{"compound": "Al2 As5 Ga1 In3 P1", "space_group": "Cm, no. 8", "method": "PBEsol", "volume [Å³/atom]": 24.9}
{"compound": "ordered Ge0.4375Si0.5625", "space_group": "Cm, no. 8", "system": "P substitutional on Si (P_Si) (site 9 of 9), 1 of 27 replaced", "method": "PBEsol", "calculated gap between filled and empty levels [eV]": 0.000}
{"compound": "(010) Fe2 Ga1 Mn1 surface", "space_group": "Immm, no. 71", "system": "6.0 Å thick layer", "method": "HISS", "net magnetic moment [μB/atom]": 2.38}
{"compound": "Al4 O11 Y4", "space_group": "Pm, no. 6", "system": "neutral Al self-interstitial (Al_i), cell size N_atoms = 38", "method": "r2SCAN+D3(BJ)", "net spin moment of the cell [μB]": 1, "largest spin moment on one atom [μB]": 0.070}
{"compound": "Rb2CrCl4", "space_group": "I4/mmm", "system": "(001) surface, 7.9 Å film", "method": "MACE-MPA-0 (machine-learned potential)", "surface energy [J/m2]": 0.07}
{"compound": "ordered CuAl0.75Ga0.25Te2", "space_group": "C2, no. 5", "method": "r2SCAN", "hole mass (harmonic mean over directions) [m_e]": 0.269, "energy of mixing from CuGaTe2 and CuAlTe2 in the I-42d structure [meV/atom]": 0.348}
{"compound": "Mg2SnZnO4", "space_group": "Pm", "system": "neutral O vacancy (next to 1 Mg, 2 Sn and 1 Zn), 32-atom cell", "method": "HSE06", "calculated widest gap near the Fermi level [eV]": 1.238, "calculated gap between filled and empty levels [eV]": 1.238}
{"compound": "ZrAuIn", "space_group": "P63mc", "method": "EV93", "density of states within about 0.4 eV of the Fermi level [states/eV per atom]": 0.360}
{"compound": "As2 Ga2 In1 Sb1", "space_group": "I-4m2, no. 119", "system": "Si substitutional on Ga (Si_Ga), 1 of 10 replaced", "method": "r2SCAN", "remark": "doubtful", "substitution energy [eV]": 1.14}
{"compound": "Hf4 P1 Si1", "space_group": "P4/mcc, no. 124", "method": "BLYP", "remark": "doubtful: it includes the strain energy of another functional's geometry", "formation energy [eV/atom]": -0.68}
{"compound": "Ag1 Ta8", "space_group": "I4/mmm, no. 139", "system": "Cd substitutional on Ag (Cd_Ag), 1 of 5 replaced", "method": "HSE06", "density of states within about 0.4 eV of the Fermi level [states/eV per atom]": 0.693}
{"compound": "K3Ni2F7", "space_group": "I4/mmm", "method": "r2SCAN+rVV10", "remark": "not the ground state", "largest spin moment on one atom [μB]": 1.772}
{"compound": "In1 Pd2 Sb1 Zr2", "space_group": "I-42d, no. 122", "system": "Co substitutional on Pd (Co_Pd), 1 of 8 replaced", "method": "r2SCAN", "lattice constant a [Å]": 6.318, "lattice constant c [Å]": 12.72, "mean distance from the doped site to its 8 nearest neighbours [Å]": 2.659, "change in volume per atom [%]": -1.353}
{"compound": "Sc5GeS5", "space_group": "C2/m", "system": "(100) surface, 11.0 Å film", "method": "r2SCAN", "density of states within about 0.2 eV of the Fermi level [states/eV per atom]": 0.395}
{"compound": "ordered Sn0.25Ge0.5625Si0.1875", "space_group": "P1, no. 1", "system": "neutral Si self-interstitial (Si_i), 32-atom supercell, referenced to the pure elements", "method": "LDA", "remark": "doubtful: it includes the strain energy of another functional's geometry", "formation energy [eV]": 1.83}
{"compound": "Ag3 Mg2 Rh1 Sc2", "space_group": "I4/mmm, no. 139", "method": "r2SCAN+rVV10", "formation energy [eV/atom]": -0.39}
{"compound": "corundum-type V2O3", "space_group": "R-3c", "system": "(10-11) surface, 7.9 Å film", "method": "r2SCAN", "remark": "doubtful: the cells may be in different spin or electronic states, so their differences needn't come from the stated change", "net magnetic moment [μB/atom]": 0.33}
{"compound": "RbLaS2", "space_group": "R-3m", "system": "neutral La vacancy, 28-atom cell, from the pure elements", "method": "PET-OMat-S (machine-learned potential)", "formation energy [eV]": 9.85}
{"compound": "(101) gamma-zirconium monohydride surface", "system": "5.4 Å thick layer", "method": "LDA", "density of states within about 0.2 eV of the Fermi level [states/eV per atom]": 0.998}
{"compound": "Bi1 Gd3 O7", "space_group": "Cmcm, no. 63", "method": "PBEsol", "largest spin moment on one atom [μB]": 6.880}
{"compound": "Cr2 F14 Na4 Ni1 Pd1", "space_group": "C2/m, no. 12", "method": "PBEsol", "volume [Å³/atom]": 12.7}
{"compound": "Ag1 In5 Mg4", "space_group": "P4/mmm, no. 123", "system": "neutral Mg vacancy (V_Mg) (site 1 of 2), cell size N_atoms = 40", "method": "r2SCAN", "density of states within about 0.4 eV of the Fermi level [states/eV per atom]": 0.373}
{"compound": "Nb5 Se2", "space_group": "I4/mmm, no. 139", "method": "LDA+SOC", "density of states within about 0.4 eV of the Fermi level [states/eV per atom]": 0.744}
{"compound": "Pt6 Rh2 Ru1", "space_group": "C2/m, no. 12", "system": "neutral Pt vacancy (V_Pt) (next to 6 Pt, 5 Rh and 1 Ru), cell size N_atoms = 36", "method": "r2SCAN", "density of states within about 0.4 eV of the Fermi level [states/eV per atom]": 1.368}
{"compound": "L12 Pt3In", "space_group": "Pm-3m", "system": "(311) surface, 4.8 Å film", "measured": "bulk Pt3In (Cu3Au type, Pm-3m): band gap 0 eV (a metal, no gap)", "method": "SG4", "calculated band gap [eV]": 0.00}
{"compound": "O5 Pb1 Ti2", "space_group": "Pmmn, no. 59", "method": "PBEsol", "formation energy [eV/atom]": -2.63}
{"compound": "NbWRuCo5", "space_group": "Pmm2", "method": "rev-vdW-DF2", "density of states within about 0.4 eV of the Fermi level [states/eV per atom]": 0.972}
{"compound": "Pd2NiAu3Sn6", "space_group": "C2/m", "system": "(100) surface, 10.8 Å film", "method": "OFR2", "density of states within about 0.2 eV of the Fermi level [states/eV per atom]": 0.513}
{"compound": "PbSnSe2", "space_group": "Cmmm", "system": "(001) surface, 15.1 Å film", "method": "HISS", "ionization energy [eV]": 4.40}
{"compound": "Ge1 O6 Ti2", "space_group": "C222, no. 21", "method": "LDA", "remark": "doubtful: the cell and its end members may not have kept one structure", "energy of mixing from TiO2 and GeO2 in the P6222 structure [meV/atom]": -17.42}
{"compound": "Ca3AuIn3Ge2", "space_group": "P-62m", "system": "(10-10) surface, 19.0 Å film", "method": "HSE06", "remark": "doubtful", "work function [eV]": 3.18}
{"compound": "Au2 Co1 Ni1 Sn8", "space_group": "I4/mmm, no. 139", "method": "HSE06", "density of states within about 0.4 eV of the Fermi level [states/eV per atom]": 0.368, "highest zone-centre vibration of the computed cell [cm⁻¹]": 170.8}